First-principles data

Crystal, Symmetry, Case, measured, Method, Remark, Result
CaSrPCl (110) surface, P4/mmm, slab thickness = 12.1 Å, -, rSCAN, -, ionization potential (IP) 3.56 eV
NbTa2N3 (10-10) surface, P-62c, slab thickness = 4.5 Å, -, PBE, -, electronic DOS in a window of about ±0.2 eV centered on the Fermi energy 0.886 states/eV per atom
HgZnSTe (11-20) surface, R3m, slab thickness = 4.3 Å, -, PBE, -, average distance from each atom to its closest neighbor 2.421 angstrom; vertical distance between the film's topmost and bottommost nuclei 2.769 angstrom; shortest interatomic distance 2.287 angstrom
TaNbCN, Cm, "(010) surface, 4.5 Å film", -, PBE, -, surface energy γ 2.80 J m⁻²
Mg2Sn, P-62m, -, -, AM05, -, electronic DOS in a window of about ±0.2 eV centered on the Fermi energy 0.425 states/eV per atom
AuIn2, Fm-3m, -, -, PBEsol, -, electronic DOS in a window of about ±0.2 eV centered on the Fermi energy 0.349 states/eV per atom; Fermi-surface average of v_F 11.32 10⁵ m/s
ZnMgTe2 (11-20) surface, P3m1, slab thickness = 4.4 Å, -, HSE06@PBE, -, E_vac − E_CBM 2.72 eV
Bi2MgO6, Pmn21, -, -, PBEsol, -, mean atomic volume 13.4 Å3/atom
CoNiSi4, R-3m, -, -, PBEsol, -, mean atomic volume 12.6 Å3/atom
MoWTaP3 (11-20) surface, P3m1, slab thickness = 8.1 Å, -, PBEsol, -, E_vac − E_F 4.52 eV
wurtzite GaAs, P63mc, "(11-20) surface, 4.0 Å film", "GaAs (F-43m): ionisation energy = 5.4 eV (clean surface prepared in UHV, approximate)", PBEsol, -, ionization potential (IP) 5.50 eV
TaNbC2, R-3m, "neutral H interstitial, 28-atom cell, from the pure elements", -, PW91, doubtful: it includes the strain energy of another functional's geometry, ΔE_f 1.86 eV
cesium monosilicide (001) surface, Cmcm, slab thickness = 7.8 Å, -, SCAN, -, ionization potential (IP) 2.32 eV
ZnMnTe2, -, "slab cut parallel to the (10-10) plane, thickness of about 11 Å, with substitution of the outermost Te by S", -, PBE, doubtful, largest single-site spin moment (m_max) 4.066 μ_B
In2PSb, P3m1, -, -, PBE, without LO-TO splitting, top zone-centre optical mode 279 1/cm
alpha-Ti, P63/mmc, "(0001) surface, 6.9 Å film", -, PBE, -, electronic DOS in a window of about ±0.2 eV centered on the Fermi energy 2.063 states/eV per atom
Al7YN8, Cmmm, "substitutional C impurity at the N site (site 2 of 3), 6.25% C-doped", -, PBEsol, "doubtful: the moment doesn't fit the electron count, so bands are partly filled on this k-mesh", calculated maximum bandgap in the neighbourhood of the Fermi energy 2.656 eV; calculated occupied-unoccupied gap 0.000 eV
tetragonal hafnium oxide (100) surface, -, slab thickness = 7.1 Å, -, rev-vdW-DF2, doubtful: it includes the strain energy of another functional's geometry, surface energy γ 1.37 J m⁻²
AlInAg2Se4 (100) surface, I-4, slab thickness = 15.0 Å, -, PBE+D3(BJ), -, E_vac − E_CBM 5.33 eV
La3Cs3Si2I4, Cc, "substitutional Ca impurity at the La site (site 1 of 3), on 1 of 6 sublattice sites", -, PBEsol, doubtful: it includes the strain energy of another functional's geometry, substitutional energy 0.13 eV
TaNbC, P3m1, "(11-20) surface, 6.2 Å film", -, PET-OMat-S (machine-learned potential), -, surface energy γ 3.10 J m⁻²
HZO, Pc, -, -, LDA, -, calculated bandgap energy 3.81 eV
WTaO4 (100) surface, Cmmm, slab thickness = 3.5 Å, -, PBEsol, -, surface energy γ 1.37 J m⁻²
ReCu2Br6, R-3, "two-dimensional crystal, 1 ML", -, rev-vdW-DF2, -, cleavage energy E_cl 0.27 J m⁻²
4H-gold (0001) surface, P63/mmc, slab thickness = 11.9 Å, Au (Fm-3m): mean surface energy = 1.41 J/m² (near melting point), PET-MAD-S 1.6 (machine-learned potential), -, surface energy γ 0.78 J m⁻²
3C-SiC, F-43m, "(110) surface, 4.6 Å film, hydrogen-capped", "bulk SiC (3C, F-43m): smallest direct gap = 5.8 eV (X5v-X1c critical point transition, assigned with band calculation, reflectivity)", GLLB-SC, -, calculated direct band gap 4.699 eV
GeSb, Fm-3m, "(001) surface, 8.6 Å film", -, PBE, doubtful: it includes the strain energy of another functional's geometry, surface energy γ 0.28 J m⁻²
NbSSe, R3m, "two-dimensional crystal, number of layers: 3", -, rev-vdW-DF2, -, cleavage energy E_cl 0.46 J m⁻²
cubic BAs, F-43m, "(110) surface, 6.7 Å film", -, HSE06@PBE, -, E_vac − E_CBM 4.42 eV
CdPb2S2Se, P-3m1, "neutral interstitial Pb, 24-atom host supercell, chemical potentials taken from the elemental phases", -, MACE-MPA-0 (machine-learned potential), -, ΔE_f 2.25 eV
ZnMgO2 (010) surface, C2/m, slab thickness = 4.6 Å, -, PBE, -, ionization potential (IP) 4.50 eV
BN, Fmm2, "sheet, 1 layer", "BN (cubic, F-43m): electron affinity = -0.3 eV", LDA, -, E_vac − E_CBM 1.57 eV